Simulation summary

Calculations on S$_5$Se$_3$W$_4$ (Pm) ((001) plane strained biaxially by -1%) with GFN1-xTB (tight binding) (remark: doubtful) yield a conduction-band effective mass of 0.76 mₑ.
With DFT (PBEsol), we obtain for a sheet of GeSb2STe3 (+1.5% uniaxial strain in its plane, at right angles to a shortest lattice vector) a conduction-band effective mass of 0.14 mₑ.
Calculations on Al$_2$BaO$_6$Zr (R32) with DFT-LDA yield a conduction-band effective mass of 1.14 mₑ.
Calculations on PbGaAlTe4 (I222) with DFT-LDA (remark: doubtful) yield a conduction-band effective mass of 0.25 mₑ.